Simulation summary

a-HfO₂ with an OH site density of 6.7 sites/nm², reaction C8H18O3P* + H2O → OctPO3H2 + OH* at a full inhibitor layer of octylphosphonic acid (bound by OctPO3H2 + OH* → PC8H17O3* + H* + H2O; 5.0 per nm²), 1.19 nm² cell, gas at 10 Pa by transition-state theory on optB88-vdW//r2SCAN+rVV10 (remark: r2SCAN+rVV10 missed its lab check on layers' densities and losses; a higher saddle may lie on the way; an unconfirmed saddle; one patch of a glass that a learned potential made; other bonds change too; the top comes before the co-reactant splits; with estimated vibrations) → Arrhenius activation energy Ea with the adsorbed state as initial state, T = 250 °C 0.62 eV, log10 of the surface reaction rate constant relative to the adsorbed state, k in s⁻¹, T = 250 °C 9.1, base-10 logarithm of the reverse rate coefficient in s⁻¹ at 250 °C 12.3, log10 γ (γ = reaction probability per collision) at 250 °C -13.5
clean TiN (100) facet, Mo(CO)6 adsorbed on a full inhibitor layer of trichloro(propyl)silane (bound by Si(nPr)Cl3 → SiC3H7Cl2* + Cl*; 1.7 per nm²), less one molecule per cell,, 1.78 nm² cell by transition-state theory on optB88-vdW//r2SCAN+rVV10 (remark: not checked against measurements; its electronic state is in doubt; with estimated vibrations) → Arrhenius desorption activation energy of the intact molecule at 250 °C 1.35 eV, common logarithm of k_des in s⁻¹ for the molecularly adsorbed species leaving intact at 150 °C 2.8, common logarithm of k_des in s⁻¹ for the molecularly adsorbed species leaving intact at 250 °C 5.9, common logarithm of k_des in s⁻¹ for the molecularly adsorbed species leaving intact at 350 °C 8.0
bare W(110) surface, reaction Hf(NMe2)4 → C8H23HfN4* + H* (by C-H scission; Hf(NMe2)4 = tetrakis(dimethylamido)hafnium) at a full inhibitor layer of 1-hexene (bound by BuCHCH2 → C6H11* + ½ H2; 3.4 per nm²), 1.48 nm² cell by r2SCAN+rVV10 (remark: the inhibitors move aside, over an unknown barrier) → atoms-in-molecules (AIM) charge of the reacting C atom at the transition state 0.26 e, atoms-in-molecules (AIM) charge of the reacting H atom at the transition state -0.23 e
amorphous SiO2 with 4.1 OH per nm², carrying the product of O-H* + Ru(acac)2(CO)2 → O-Ru(acac)(CO)2* + Hacac, H2 adsorbed, 1.45 nm² cell, gas at 10 Pa by transition-state theory on ωB97M-V//r2SCAN+rVV10 (remark: not checked against measurements; one patch of a glass that a learned potential made; the precursor's own reaction is doubtful; the slab has a lower form) → log10 of the equilibrium site occupancy (fraction of sites) by the intact molecule at 250 °C, neglecting reactions -3.8
bare Ru(10-10), reaction [C5H14NSi]* + HfCl4 → Cl* + [C5H14NSi]HfCl3* at a full inhibitor layer of (dimethylamino)trimethylsilane (bound by SiMe3(NMe2) → SiC5H14N* + ½ H2; 2.2 per nm²), 0.92 nm² cell by rev-vdW-DF2//r2SCAN+rVV10 (remark: not checked against measurements; a product has no bond to the surface, and might desorb; its electronic state is in doubt; r2SCAN+rVV10's magnetism here may be an artefact) → reaction energy before product desorption, relative to the separated reactants -0.33 eV
bare Cu(111) surface, reaction Ru(dmpd)2 → Ru(dmpd)* + dmpd* (Ru(dmpd)2 = bis(2,4-dimethylpentadienyl)ruthenium) at a full inhibitor layer of butanethiol (bound by BuSH → C4H9S* + ½ H2; 6.1 per nm²), 1.48 nm² cell, gas at 10 Pa by transition-state theory on rev-vdW-DF2//r2SCAN+rVV10 (remark: not checked against measurements; a surface atom is drawn up, over an unknown barrier; from a constrained structure, not a true saddle; with estimated vibrations) → log10 of the surface reaction rate constant relative to the adsorbed state, k in s⁻¹, T = 250 °C -25.1